First-principles data

AlInN3Y in P21, +2.4% shear strain between [100] and [010] by PBEsol => theoretical minimum direct band gap 2.182 eV
BaF6GaLi in P-31c, +0.5% uniaxial strain along [0001] by HSE06@PBE => theoretical minimum direct band gap 8.390 eV